{"compound": "low-density a-InGaZnO4 (ρ = 5.53 g/cm³)", "system": "In atom (bonded to 5 O; 2.58 Å from the defect) at interstitial H (charge +1; as a hydroxyl; nearest metals In at 2.6 Å, In at 2.6 Å, In at 2.7 Å, Ga at 2.8 Å and Ga at 2.8 Å)", "method": "r²SCAN", "remark": "not checked against measurements; a learned potential made the glass; includes a lasting rearrangement of the glass; without the cell's charged background, about 0.2 eV higher per unit of positive charge; with the core hole its sign may differ", "initial-state In 1s binding-energy shift (relative to its element's mean in the defect-free film) [eV]": 0.64, "initial-state In 1s binding-energy shift (relative to the same atom without the defect) [eV]": 0.22}